First-principles data

Q: What does r2SCAN+rVV10 give for C8H8CoN4O2S2 [P21/c]?
A: The hole mass along the a-axis is 1.3 m_0 and the b-axis hole mass mh,b is 19 m_0.

Task: estimate the r²SCAN result for Au6SnSb [I4/mmm].
Answer: unscreened Drude plasma energy 5.31 eV, smallest principal Drude plasma energy ħω_p 4.92 eV, lowest plasmon energy 12.47 eV, localised surface plasmon Q factor (−ε1/ε2) for 633 nm light 0.55, solar absorptance αs (opaque) 28 % and T_vis of a 10 nm film 17 %